First-principles data

[rev-vdW-DF2] intermetallic TiPt3Ag2 [Cmmm] (remark: doubtful: it includes the strain energy of another functional's geometry): formation energy = -0.41 eV/atom
[r²SCAN] intermetallic Ir5Al [P4/mmm]: formation energy = 0.08 eV/atom